DFT results

r2SCAN gives Sn2GeSe2S in Cm (remark: doubtful: it relaxed to a cell whose proportions differ from the given one's by over 8%) an average electron effective mass of 0.22 mₑ.
rVV10 gives Na2ScO6Br in #148 an average electron effective mass of 1.39 mₑ.